DFT results

Crystal  Method  Remark  Thermodynamic threshold (T = 0 K) [eV]
gas-phase ion-pair formation e⁻ + AlF3(OMe2) → AlF3⁻ + Me2O⁺ + e⁻  CCSD(T)//ωB97X-D3(BJ)  not checked against measurements  10.54
gas-phase dissociative ionization e⁻ + AsH2(NHtBu) → AsH2 + NHtBu⁺ (rearranged) + 2 e⁻  ωB97M-V//ωB97X-D3(BJ)  not checked against measurements  7.41
gas-phase dissociative electron attachment e⁻ + AlMe(NH2)2 → Al(NH2)2 + CH3⁻  PBE0-D3(BJ)//ωB97X-D3(BJ)  not checked against measurements  3.56
electron-attachment-induced fragmentation of vapor-phase CH4 into CH3⁻ and neutral H  r2SCAN-D4//ωB97X-D3(BJ)  not checked against measurements  4.38
gas-phase dissociative ionization e⁻ + Zn(iPr)2 → Zn(iPr) + iPr⁺ + 2 e⁻  PBE0-D3(BJ)//ωB97X-D3(BJ)  not checked against measurements  9.73
dissociative attachment process e + RuFCl2 → F⁻ + RuCl2 in the gas phase  PBE0-D3(BJ)//ωB97X-D3(BJ)  not checked against measurements  0.05
MoCl2Br + Cl⁺ + 2e⁻ channel in the electron ionization of gas-phase MoCl3Br  ωB97M-V//ωB97X-D3(BJ)  not checked against measurements  16.30
gas-phase dissociative electron attachment e⁻ + AlCl2(OiPr) → AlCl(OiPr)⁻ + Cl  CCSD(T)//ωB97X-D3(BJ)  not checked against measurements  3.02